Computed values

compound	space group	case	theory	remark	highest zone-center phonon frequency [cm⁻¹]
Sr3Ca3GeO8	C2/m	-3% biaxial strain in the (001) plane	r2SCAN	without LO-TO splitting	594